{"formula": "HfTiNi2Cu2In2", "sg": "P-4m2", "case": "P-4m2 order with 67% unlike pairs", "xc": "BEEF-vdW", "D(E) averaged from about 0.4 eV below to about 0.4 eV above E_F [states/eV per atom]": 0.828}
{"formula": "CdGeTeO6", "sg": "P-31m", "case": "-1.5% equibiaxial strain in (0001), other strain components zero", "xc": "rev-vdW-DF2", "D(E) averaged from about 0.4 eV below to about 0.4 eV above E_F [states/eV per atom]": 0.579, "E_strained − E_unstrained [meV/atom]": 6.638, "average of the two in-plane principal stresses (tension taken as positive) [GPa]": -5.279}
{"formula": "PtRu3Hf8", "sg": "P4/mmm", "xc": "GGA-PBEsol", "D(E) averaged from about 0.4 eV below to about 0.4 eV above E_F [states/eV per atom]": 0.884, "polycrystalline shear modulus in the Voigt-Reuss-Hill approximation [GPa]": 74.28, "VRH-averaged elastic modulus E [GPa]": 193.4, "elastic constant C11 [GPa]": 280.8, "elastic constant C12 [GPa]": 104.9, "elastic constant C13 [GPa]": 121.3}
{"formula": "Sn2Sb2O7", "sg": "C2/m", "xc": "LAK", "D(E) averaged from about 0.4 eV below to about 0.4 eV above E_F [states/eV per atom]": 0.160}
{"formula": "SnCo2Hf", "sg": "P4/mmm", "xc": "r²SCAN", "D(E) averaged from about 0.4 eV below to about 0.4 eV above E_F [states/eV per atom]": 0.249, "near-E_F spin polarization [%]": 50.21, "maximum site-projected spin moment [μB]": 1.237}
{"formula": "Sn2NbZr2Se10", "sg": "P3m1", "xc": "HSE", "D(E) averaged from about 0.4 eV below to about 0.4 eV above E_F [states/eV per atom]": 0.144}
{"formula": "La3Te4", "sg": "I-43d", "xc": "DFT-LDA", "D(E) averaged from about 0.4 eV below to about 0.4 eV above E_F [states/eV per atom]": 0.726}
{"formula": "Zr2OsCo", "sg": "R-3m", "case": "+1.5% biaxial strain in the (110) plane", "xc": "GGA-PBEsol", "remark": "not the ground state", "D(E) averaged from about 0.4 eV below to about 0.4 eV above E_F [states/eV per atom]": 0.661, "maximum site-projected spin moment [μB]": 0.907, "E_strained − E_unstrained [meV/atom]": 5.945, "average of the two in-plane principal stresses (tension taken as positive) [GPa]": 3.778}